First-principles data

Q: What does r2SCAN give for Y2CuAl (P4/mmm)?
A: The resistivity–mean free path product in the basal plane is 17.49 10⁻¹⁶ Ω m² and the c-axis resistivity–mean free path product is 13.62 10⁻¹⁶ Ω m².

Q: What does r2SCAN give for SrNi2Al (#166)?
A: The resistivity–mean free path product in the basal plane is 9.189 10⁻¹⁶ Ω m² and the c-axis resistivity–mean free path product is 59.64 10⁻¹⁶ Ω m².

Q: What does PBEsol give for Co2Zn2Ge (#164)?
A: The resistivity–mean free path product in the basal plane is 9.935 10⁻¹⁶ Ω m², the c-axis resistivity–mean free path product is 20.96 10⁻¹⁶ Ω m², the ν_VRH is 0.320, the longitudinal sound speed in the polycrystalline material is 5.362 km/s, the polycrystalline transverse sound velocity is 2.761 km/s and the θD from elastic constants is 390.0 K.

Task: estimate the r2SCAN+rVV10 result for HfTiBS (#160).
Answer: resistivity–mean free path product in the basal plane 11.71 10⁻¹⁶ Ω m² and c-axis resistivity–mean free path product 45.93 10⁻¹⁶ Ω m²

Task: estimate the r2SCAN result for ZrIr2Pd (P4/mmm) (on the lattice of ZrIr2Ni).
Answer: resistivity–mean free path product in the basal plane 8.350 10⁻¹⁶ Ω m² and c-axis resistivity–mean free path product 10.86 10⁻¹⁶ Ω m²

Q: What does WC give for L1₁-ordered PtCu?
A: The resistivity–mean free path product in the basal plane is 6.781 10⁻¹⁶ Ω m² and the c-axis resistivity–mean free path product is 15.50 10⁻¹⁶ Ω m².

Task: estimate the PBEsol result for Ti2ZnSb3 (#115).
Answer: resistivity–mean free path product in the basal plane 12.99 10⁻¹⁶ Ω m², c-axis resistivity–mean free path product 37.07 10⁻¹⁶ Ω m², ν_VRH 0.237, longitudinal sound speed in the polycrystalline material 4.996 km/s, polycrystalline transverse sound velocity 2.932 km/s and θD from elastic constants 359.1 K

Task: estimate the PBEsol result for fluorite-type PtGa2 (ε = +2% along [001], all other strain components zero).
Answer: resistivity–mean free path product in the basal plane 8.348 10⁻¹⁶ Ω m², c-axis resistivity–mean free path product 7.776 10⁻¹⁶ Ω m², elastic strain energy 3.205 meV/atom and uniaxial normal stress (compression negative) 2.884 GPa

Task: estimate the PBEsol result for LaAuSi2 (#166) (lattice fixed to that of LaRhSi2).
Answer: resistivity–mean free path product in the basal plane 40.20 10⁻¹⁶ Ω m² and c-axis resistivity–mean free path product 52.49 10⁻¹⁶ Ω m²

Q: What does PBEsol give for NiAs-type niobium monosulfide?
A: The resistivity–mean free path product in the basal plane is 7.765 10⁻¹⁶ Ω m² and the c-axis resistivity–mean free path product is 7.652 10⁻¹⁶ Ω m².

Q: What does PBEsol give for MgSc2C (#166) (lattice fixed to that of MgSc2O)?
A: The resistivity–mean free path product in the basal plane is 10.88 10⁻¹⁶ Ω m² and the c-axis resistivity–mean free path product is 46.56 10⁻¹⁶ Ω m².

Q: What does PBEsol give for SrTa2Si2C (#123)?
A: The resistivity–mean free path product in the basal plane is 22.16 10⁻¹⁶ Ω m², the c-axis resistivity–mean free path product is 54.05 10⁻¹⁶ Ω m², the ν_VRH is 0.252, the longitudinal sound speed in the polycrystalline material is 5.638 km/s, the polycrystalline transverse sound velocity is 3.248 km/s and the θD from elastic constants is 413.8 K.

Q: What does PBEsol give for LaPdIrGe2 (#119)?
A: The resistivity–mean free path product in the basal plane is 14.73 10⁻¹⁶ Ω m², the c-axis resistivity–mean free path product is 19.08 10⁻¹⁶ Ω m², the ν_VRH is 0.357, the longitudinal sound speed in the polycrystalline material is 4.072 km/s, the polycrystalline transverse sound velocity is 1.922 km/s and the θD from elastic constants is 243.2 K.

Task: estimate the r2SCAN result for TiHfZr2 (P4/mmm).
Answer: resistivity–mean free path product in the basal plane 6.537 10⁻¹⁶ Ω m² and c-axis resistivity–mean free path product 6.451 10⁻¹⁶ Ω m²

Q: What does r2SCAN give for Y2LiSn (#123)?
A: The resistivity–mean free path product in the basal plane is 16.66 10⁻¹⁶ Ω m² and the c-axis resistivity–mean free path product is 19.32 10⁻¹⁶ Ω m².

Task: estimate the PBEsol result for Y3Ga (#123).
Answer: resistivity–mean free path product in the basal plane 15.80 10⁻¹⁶ Ω m² and c-axis resistivity–mean free path product 11.40 10⁻¹⁶ Ω m²

Q: What does r2SCAN give for ruthenium monoboride (#194)?
A: The resistivity–mean free path product in the basal plane is 9.232 10⁻¹⁶ Ω m² and the c-axis resistivity–mean free path product is 3.669 10⁻¹⁶ Ω m².

Task: estimate the r2SCAN result for Ni2SnSb (#187).
Answer: resistivity–mean free path product in the basal plane 8.051 10⁻¹⁶ Ω m² and c-axis resistivity–mean free path product 15.72 10⁻¹⁶ Ω m²

Task: estimate the r2SCAN result for HfAu2 (#139).
Answer: resistivity–mean free path product in the basal plane 17.75 10⁻¹⁶ Ω m² and c-axis resistivity–mean free path product 29.29 10⁻¹⁶ Ω m²

Q: What does r2SCAN give for Sc3Zr (#123)?
A: The resistivity–mean free path product in the basal plane is 11.30 10⁻¹⁶ Ω m².

Task: estimate the r2SCAN result for Ru2Ni (#164).
Answer: resistivity–mean free path product in the basal plane 3.922 10⁻¹⁶ Ω m² and c-axis resistivity–mean free path product 5.664 10⁻¹⁶ Ω m²

Q: What does PBEsol give for strontium diazenide (#139)?
A: The resistivity–mean free path product in the basal plane is 14.62 10⁻¹⁶ Ω m² and the c-axis resistivity–mean free path product is 7.032 10⁻¹⁶ Ω m².

Task: estimate the r2SCAN+SOC result for Ta (Im-3m) (+2.4% uniaxial strain along [111]).
Answer: resistivity–mean free path product in the basal plane 4.426 10⁻¹⁶ Ω m², c-axis resistivity–mean free path product 4.298 10⁻¹⁶ Ω m², elastic strain energy 6.536 meV/atom and uniaxial normal stress (compression negative) 4.883 GPa

Q: What does r2SCAN give for platinum (#194)?
A: The resistivity–mean free path product in the basal plane is 3.701 10⁻¹⁶ Ω m², the c-axis resistivity–mean free path product is 9.497 10⁻¹⁶ Ω m² and the structural energy difference ΔE relative to the fcc phase is 31.69 meV/atom.

Task: estimate the PBEsol result for KPd2P2 (#139).
Answer: resistivity–mean free path product in the basal plane 8.907 10⁻¹⁶ Ω m², c-axis resistivity–mean free path product 166.2 10⁻¹⁶ Ω m², ν_VRH 0.227, longitudinal sound speed in the polycrystalline material 3.551 km/s, polycrystalline transverse sound velocity 2.109 km/s and θD from elastic constants 253.6 K

Q: What does r2SCAN give for CaPd2Sn (#123)?
A: The resistivity–mean free path product in the basal plane is 17.54 10⁻¹⁶ Ω m² and the c-axis resistivity–mean free path product is 8.572 10⁻¹⁶ Ω m².

Task: estimate the optB88-vdW result for TiZn (#123).
Answer: resistivity–mean free path product in the basal plane 6.660 10⁻¹⁶ Ω m² and c-axis resistivity–mean free path product 14.36 10⁻¹⁶ Ω m²

Q: What does PBEsol give for CaRhP (#109)?
A: The resistivity–mean free path product in the basal plane is 18.47 10⁻¹⁶ Ω m², the c-axis resistivity–mean free path product is 32.86 10⁻¹⁶ Ω m², the ν_VRH is 0.344, the longitudinal sound speed in the polycrystalline material is 5.589 km/s, the polycrystalline transverse sound velocity is 2.726 km/s and the θD from elastic constants is 343.7 K.

Task: estimate the r2SCAN result for Ba2Au (#166).
Answer: resistivity–mean free path product in the basal plane 26.73 10⁻¹⁶ Ω m² and c-axis resistivity–mean free path product 20.23 10⁻¹⁶ Ω m²

Task: estimate the PBEsol result for AgLaZnIn2 (#107).
Answer: resistivity–mean free path product in the basal plane 12.32 10⁻¹⁶ Ω m², c-axis resistivity–mean free path product 16.82 10⁻¹⁶ Ω m², ν_VRH 0.309, longitudinal sound speed in the polycrystalline material 3.839 km/s, polycrystalline transverse sound velocity 2.019 km/s and θD from elastic constants 237.1 K

Task: estimate the r2SCAN result for AgCuAl2 (#119).
Answer: resistivity–mean free path product in the basal plane 8.100 10⁻¹⁶ Ω m² and c-axis resistivity–mean free path product 9.601 10⁻¹⁶ Ω m²

Q: What does r2SCAN give for PdNiCuGa (#119)?
A: The resistivity–mean free path product in the basal plane is 13.39 10⁻¹⁶ Ω m² and the c-axis resistivity–mean free path product is 6.474 10⁻¹⁶ Ω m².